| Crystal | Space group | Case | Functional | Remark | Result |
|---|---|---|---|---|---|
| MgO | Fm-3m | Ga on Mg's site, in the growth that favours it most | r2SCAN with HSE06 band edges | further charges may be stable | defect formation energy E^f for a mid-gap Fermi level 0.24 eV |
| W2NiB2 (tungsten nickel boride) | #71 | (112) surface, top layer B, then W | DFT-r2SCAN | - | work function Φ 5.01 eV |
| NaNb2PS10 | #15 | - | DFT-HSE06 | - | calculated monolayer energy gap 2.58 eV |
| AgCu3O2 (silver copper oxide) | #166 | (0001) surface, top layer O, then AgCu3 | DFT-r2SCAN | - | outward relaxation of surface O atoms relative to the slab center 0.05 Å |
| AgCuHgSiSe4 (001) | #82 | top layer Cu (out of AgCu), then 2 Se, from the bulk band edges | DFT-r2SCAN | - | ionisation energy 5.01 eV |
| MgZn3O4 (magnesium zinc oxide) | #31 | V_Zn center, 2a site at (0, 0.83, 0.5) | r2SCAN with HSE06 band edges | - | emission linewidth at 300 K for electron capture by the -1 charge state 0.51 eV |
| Ta2Ni3S8 (tantalum nickel sulfide) | #55 | Mo_Ta center, under the most favorable growth conditions for the defect | r2SCAN with HSE06 band edges | further charges may be stable | defect formation energy E^f for a mid-gap Fermi level 0.32 eV |
| monoclinic ZrO2 | P21/c | Sr on Zr's site | PBE0 | - | metastable transition level ε(-1/-2) measured from the VBM 1.43 eV |
| InGaZnO4 | P2/m | Cr migration by the interstitial mechanism, ordered crystalline, charge +3, unpaired electrons: 3 | DFT-r2SCAN | r2SCAN's barrier changed by +0.41 eV from the smaller supercell to the larger, so it may not be converged in the cell's size | migration energy along [0 1 0] 1.25 eV |
| Ag2SbF8 | #12 | - | r2SCAN+rVV10 | - | closest Sb–F contact distance 1.89 Å; closest Ag–F contact distance 2.22 Å |
| In7AlAs8 (indium aluminum arsenide) | #216 | V_As center, Wyckoff position 16e (0.88, 0.88, 0.88), at the chemical potential limit most favorable to the defect | r2SCAN+rVV10 with HSE06 band edges | further charges may be stable | defect formation energy E^f for a mid-gap Fermi level 1.60 eV |
| half-Heusler ZrNiBi | - | dilute Mn impurity | DFT-r2SCAN | it replaces Bi; with a chemical potential of -0.38 eV for the replaced atom | solution energy relative to the elemental solute -1.12 eV |